Compound  Space group  Case  Functional  Remark  Result
lone Li atom on free-standing graphene with a single C vacancy, strained by +2% biaxially  -  where the adatom comes to rest  r2SCAN+rVV10  -  Bader charge of Li 0.90 e; Hirshfeld moment of Li 0.09 μB; net spin moment 3 μB; shortest Li-C distance 2.09 Å
hexagonal ZnO  P6$_3$mc  Li occupying an interstitial site at the (11-20)-plane prismatic SF, 1/2[1-101] translation, in the +1 charge state  DFT (r2SCAN)  -  Bader charge of Li (on the lowest site in the fault) 0.90 e; distance from Li to its nearest atom (on the lowest site in the fault) 1.937 Å; Bader charge of Li (far from the fault) 0.88 e; distance from Li to its nearest atom (far from the fault) 1.916 Å
an extra Li atom in amorphous SrTiO3  -  charge +1, mean over cells' lowest sites  DFT (r2SCAN)  a learned potential made the glass  Bader charge of Li 0.89 e; net spin moment 0 μB
Li interstitial in a-Si$_2$N$_2$O  -  total charge +1, sample mean over the set of cells  DFT (r2SCAN)  a learned potential made the glass; the guest binds to a flaw of the glass in some cells  Bader charge of Li (at the start of migration) 0.91 e; net spin moment (at the start of migration) 0 μB; distance from Li to its nearest atom (at the start of migration) 1.93 Å; strain energy of the glass (at the start of migration) 0.43 eV
hexagonal Ru  P6$_3$/mmc  Li_Ru at the (10-11) CTB  DFT (r2SCAN)  -  Bader charge of Li (on the tighter site in the fault plane) 0.82 e; distance from Li to its nearest atom (on the tighter site in the fault plane) 2.524 Å; Bader charge of Li (far from the fault) 0.83 e; distance from Li to its nearest atom (far from the fault) 2.655 Å; relaxation volume (far from the fault) -1.2 Å³
an extra Li atom in borophosphosilicate glass with three B and two P to 14 Si  -  charge +1, mean over cells  DFT (r2SCAN)  the glass is a bond-switching model  Bader charge of Li (at the transition state of migration) 0.92 e; net spin moment (at the transition state of migration) 0 μB; distance from Li to its nearest atom (at the transition state of migration) 1.95 Å; strain energy of the glass (at the transition state of migration) 0.69 eV
SiC  F-43m  interstitial Li at the coherent twin boundary on (111), a rotation twin, charge +1  DFT (r2SCAN)  -  Bader charge of Li (on the lowest site in the fault) 0.82 e; distance from Li to its nearest atom (on the lowest site in the fault) 1.89 Å; Bader charge of Li (far from the fault) 0.81 e; distance from Li to its nearest atom (far from the fault) 1.89 Å
MoSi2  I4/mmm  interstitial Li  DFT (r2SCAN)  -  Bader charge of Li 0.72 e; magnetic moment of Li 0.0 μB; relaxation volume 10.9 Å³; shortest Li-Si distance 2.02 Å; shortest Li-Mo distance 2.53 Å
substitutional Li on the Ta site in amorphous Ta$_{50}$Si$_{20}$N$_{30}$  -  arithmetic mean over sites  DFT (r2SCAN)  a learned potential made the glass  Bader charge of Li 0.86 e; Bader volume of Li 3.2 Å³; magnetic moment of Li 0.0 μB; distance from Li to its nearest atom 2.07 Å
cubic W  Im-3m  Li_W at the (112) CTB  DFT (r2SCAN)  -  Bader charge of Li (on the site nearest the fault plane) 0.83 e; distance from Li to its nearest atom (on the site nearest the fault plane) 2.733 Å; Bader charge of Li (far from the fault) 0.83 e; distance from Li to its nearest atom (far from the fault) 2.753 Å; relaxation volume (far from the fault) -2.9 Å³
single Li atom on freestanding 1T-HfSe$_2$ monolayer with one Se vacancy in the top Se layer  -  adsorbed from above  r2SCAN+rVV10  -  Bader charge of Li 0.91 e; shortest Li-Hf distance 3.33 Å
single Li atom on freestanding 1T-HfS$_2$ monolayer with one S vacancy in the top S layer  -  adsorbed from above  r2SCAN+rVV10  -  Bader charge of Li 0.90 e; shortest Li-S distance 2.42 Å; shortest Li-Hf distance 3.25 Å